DFT results

Experimentally, Co (Fm-3m) has a mean surface energy of 1.95 J/m² (solid at melting point). When the (111) surface of fcc cobalt (8.0 Å film) is calculated with LDA (remark: doubtful: it includes the strain energy of another functional's geometry), the surface energy per unit area is 2.63 J/m^2.